Calculated properties

RbCu₂HgCl₆ [No. 2]
functional: r2SCAN+U+rVV10
electrons per atom (filled shells, Rb 4p): 6.0
band centre from the valence band top (filled shells, Rb 4p): -10.22 eV
electrons per atom (filled shells, Cu 3d): 9.6
band centre from the valence band top (filled shells, Cu 3d): -2.78 eV
electrons per atom (filled shells, Hg 5d): 9.9
band centre from the valence band top (filled shells, Hg 5d): -6.85 eV

Rb3PaU2S6 [C2/m]
functional: r2SCAN+rVV10
electrons per atom (filled shells, Rb 4p): 6.0
band centre from the Fermi level (filled shells, Rb 4p): -12.77 eV
electrons per atom (filled shells, Pa 6d): 2.5
electrons per atom (filled shells, Pa 5f): 1.8
band centre from the Fermi level (filled shells, Pa 5f): -1.41 eV
electrons per atom (filled shells, U 6d): 2.2

Tl2Ca2US6 [C2/m]
functional: r2SCAN+rVV10
electrons per atom (filled shells, S 3p): 4.7
band centre from the valence band top (filled shells, S 3p): -1.58 eV

Lu₂ReB₆ [No. 55]
functional: r2SCAN
electrons per atom (filled shells, Lu 5d): 2.2
band centre from the Fermi level (filled shells, Lu 5d): -3.84 eV
electrons per atom (filled shells, Lu 4f): 14
band centre from the Fermi level (filled shells, Lu 4f): -3.89 eV
electrons per atom (filled shells, Re 5d): 5.7
band centre from the Fermi level (filled shells, Re 5d): -2.76 eV

CH₅ClNO₃PZn [No. 14]
functional: r2SCAN+rVV10
electrons per atom (filled shells, Cl 3p): 5.7
band centre from the valence band top (filled shells, Cl 3p): -1.01 eV

Zr₂NbMoC₄ [No. 160]
functional: r2SCAN
electrons per atom (filled shells, Zr 4d): 2.8
electrons per atom (filled shells, Nb 4d): 3.8
electrons per atom (filled shells, Mo 4d): 4.8
electrons per atom (filled shells, C 2p): 3.3
band centre from the Fermi level (filled shells, C 2p): -3.82 eV

perovskite-type RbNbO₃ [No. 38]
functional: r2SCAN
electrons per atom (filled shells, Rb 4p): 5.9
band centre from the valence band top (filled shells, Rb 4p): -8.21 eV
electrons per atom (filled shells, Nb 4d): 2.6
band centre from the valence band top (filled shells, Nb 4d): -3.27 eV
electrons per atom (filled shells, O 2p): 4.9
band centre from the valence band top (filled shells, O 2p): -2.05 eV

Mn₂Co₂Pd₂GaAl [No. 115]
functional: r2SCAN
electrons per atom (filled shells, Ga 4s): 1.2
band centre from the Fermi level (filled shells, Ga 4s): -7.30 eV
electrons per atom (filled shells, Ga 4p): 2.7
band centre from the Fermi level (filled shells, Ga 4p): -3.60 eV
electrons per atom (filled shells, Al 3p): 2.6
band centre from the Fermi level (filled shells, Al 3p): -3.55 eV

Hf₄WIn₃ [No. 123]
functional: r2SCAN
electrons per atom (filled shells, In 5p): 2.3
band centre from the Fermi level (filled shells, In 5p): -3.15 eV

Sm5Ir3 [P4/ncc]
functional: r2SCAN
electrons per atom (filled shells, Sm 5d): 2.1
band centre from the Fermi level (filled shells, Sm 5d): -2.41 eV
electrons per atom (filled shells, Ir 5d): 8.1
band centre from the Fermi level (filled shells, Ir 5d): -2.61 eV

UPu₂F₈ [No. 12]
functional: r2SCAN+U
electrons per atom (filled shells, U 6d): 0.9
band centre from the Fermi level (filled shells, U 6d): -8.52 eV
electrons per atom (filled shells, U 5f): 3.2
band centre from the Fermi level (filled shells, U 5f): -1.21 eV
electrons per atom (filled shells, Pu 6d): 0.8
band centre from the Fermi level (filled shells, Pu 6d): -8.40 eV

Ra₂AcOsO₆ [No. 225]
functional: r2SCAN
electrons per atom (filled shells, Ac 6d): 1.4
band centre from the valence band top (filled shells, Ac 6d): -4.11 eV
electrons per atom (filled shells, Ac 5f): 0.6
band centre from the valence band top (filled shells, Ac 5f): -3.27 eV
electrons per atom (filled shells, Os 5d): 5.2
band centre from the valence band top (filled shells, Os 5d): -4.31 eV

C₉H₉N₃O₂S₂ [No. 2]
functional: r2SCAN+rVV10
electrons per atom (filled shells, N 2p): 3.4
band centre from the valence band top (filled shells, N 2p): -4.55 eV
electrons per atom (filled shells, S 3p): 2.6
band centre from the valence band top (filled shells, S 3p): -4.57 eV

Cs3As2S4 [C2/c]
functional: r2SCAN+rVV10
electrons per atom (filled shells, Cs 5p): 6.0
band centre from the Fermi level (filled shells, Cs 5p): -8.41 eV
electrons per atom (filled shells, As 4s): 1.7
band centre from the Fermi level (filled shells, As 4s): -11.06 eV
electrons per atom (filled shells, As 4p): 3.0
electrons per atom (filled shells, S 3p): 4.8

NaAgC₅O₅·2H₂O [No. 57]
functional: r2SCAN+rVV10
electrons per atom (filled shells, O 2p): 4.8
band centre from the valence band top (filled shells, O 2p): -4.27 eV

Ca₃Ni₂Si₃ [No. 63]
functional: r2SCAN
electrons per atom (filled shells, Ni 3d): 8.9
band centre from the Fermi level (filled shells, Ni 3d): -2.21 eV
electrons per atom (filled shells, Si 3p): 3.5
band centre from the Fermi level (filled shells, Si 3p): -2.52 eV

La₂Au₃Sb [No. 69]
functional: r2SCAN
electrons per atom (filled shells, La 5d): 2.1
band centre from the Fermi level (filled shells, La 5d): -2.76 eV
electrons per atom (filled shells, La 4f): 0.2
band centre from the Fermi level (filled shells, La 4f): -2.06 eV
electrons per atom (filled shells, Au 5d): 9.6
band centre from the Fermi level (filled shells, Au 5d): -4.74 eV

La6CuSe5 [C2/m]
functional: r2SCAN+rVV10
electrons per atom (filled shells, La 5d): 2.2
band centre from the Fermi level (filled shells, La 5d): -2.71 eV
electrons per atom (filled shells, La 4f): 0.2
band centre from the Fermi level (filled shells, La 4f): -2.47 eV
electrons per atom (filled shells, Cu 3d): 9.6
band centre from the Fermi level (filled shells, Cu 3d): -3.18 eV

La2Rh4SnAs3 [P-4m2]
functional: r2SCAN
electrons per atom (filled shells, Sn 5s): 1.3
band centre from the Fermi level (filled shells, Sn 5s): -7.91 eV
electrons per atom (filled shells, Sn 5p): 2.5
band centre from the Fermi level (filled shells, Sn 5p): -3.57 eV
electrons per atom (filled shells, As 4s): 1.5
band centre from the Fermi level (filled shells, As 4s): -11.90 eV

Sc₆IrAs₂ [No. 189]
functional: r2SCAN
electrons per atom (filled shells, As 4p): 4.1
band centre from the Fermi level (filled shells, As 4p): -3.66 eV

LaCoSn₃ [No. 107]
functional: r2SCAN
electrons per atom (filled shells, Sn 5s): 1.4
band centre from the Fermi level (filled shells, Sn 5s): -7.49 eV
electrons per atom (filled shells, Sn 5p): 2.6
band centre from the Fermi level (filled shells, Sn 5p): -3.09 eV

Na₆InSn₂ [No. 166]
functional: r2SCAN
electrons per atom (filled shells, Sn 5p): 3.6
band centre from the Fermi level (filled shells, Sn 5p): -1.48 eV

Sc₆Ir₂Ga [No. 71]
functional: r2SCAN
electrons per atom (filled shells, Ga 4p): 2.9
band centre from the Fermi level (filled shells, Ga 4p): -1.97 eV

C₃H₄N₆O [No. 14]
functional: r2SCAN+rVV10
electrons per atom (filled shells, C 2p): 2.6
band centre from the valence band top (filled shells, C 2p): -5.69 eV
electrons per atom (filled shells, H 1s): 0.7
band centre from the valence band top (filled shells, H 1s): -5.51 eV
electrons per atom (filled shells, O 2p): 4.4
band centre from the valence band top (filled shells, O 2p): -3.55 eV

Pb₂OClF [No. 67]
functional: r2SCAN
electrons per atom (filled shells, Cl 3p): 5.5
band centre from the valence band top (filled shells, Cl 3p): -1.59 eV
electrons per atom (filled shells, F 2p): 5.6
band centre from the valence band top (filled shells, F 2p): -3.66 eV

La₆Ag₃Al [No. 11]
functional: r2SCAN
electrons per atom (filled shells, La 5d): 2.3
band centre from the Fermi level (filled shells, La 5d): -1.36 eV
electrons per atom (filled shells, La 4f): 0.1
band centre from the Fermi level (filled shells, La 4f): -1.11 eV
electrons per atom (filled shells, Ag 4d): 9.7
band centre from the Fermi level (filled shells, Ag 4d): -5.07 eV

SrZn₃Sn₂ [No. 12]
functional: r2SCAN
electrons per atom (filled shells, Zn 3d): 10
band centre from the Fermi level (filled shells, Zn 3d): -7.74 eV
electrons per atom (filled shells, Sn 5s): 1.7
band centre from the Fermi level (filled shells, Sn 5s): -7.79 eV
electrons per atom (filled shells, Sn 5p): 3.9
band centre from the Fermi level (filled shells, Sn 5p): -2.79 eV

Bi2O3 [P-421c]
functional: r2SCAN
electrons per atom (filled shells, Bi 6s): 1.7
band centre from the valence band top (filled shells, Bi 6s): -8.07 eV
electrons per atom (filled shells, Bi 6p): 1.4
band centre from the valence band top (filled shells, Bi 6p): -3.25 eV
electrons per atom (filled shells, O 2p): 5.0
band centre from the valence band top (filled shells, O 2p): -2.25 eV

Y₆VO₁₂ [No. 148]
functional: r2SCAN
electrons per atom (filled shells, Y 4d): 1.2
band centre from the Fermi level (filled shells, Y 4d): -2.40 eV
electrons per atom (filled shells, V 3d): 2.8
band centre from the Fermi level (filled shells, V 3d): -3.47 eV
electrons per atom (filled shells, O 2p): 4.9
band centre from the Fermi level (filled shells, O 2p): -1.82 eV

Sr2CmO4 [Pbam]
functional: r2SCAN
electrons per atom (filled shells, Cm 6d): 1.4
band centre from the valence band top (filled shells, Cm 6d): -3.04 eV
electrons per atom (filled shells, Cm 5f): 6.9
band centre from the valence band top (filled shells, Cm 5f): -1.78 eV
electrons per atom (filled shells, O 2p): 5.0
band centre from the valence band top (filled shells, O 2p): -2.45 eV

Ba₂CeUO₆ [No. 12]
functional: r2SCAN+U
electrons per atom (filled shells, U 6d): 1.6
band centre from the valence band top (filled shells, U 6d): -5.36 eV
electrons per atom (filled shells, U 5f): 2.6
band centre from the valence band top (filled shells, U 5f): -3.15 eV
electrons per atom (filled shells, O 2p): 4.8
band centre from the valence band top (filled shells, O 2p): -4.36 eV

CrAu₈Ga₂ [No. 12]
functional: r2SCAN
electrons per atom (filled shells, Ga 4p): 2.4
band centre from the Fermi level (filled shells, Ga 4p): -4.39 eV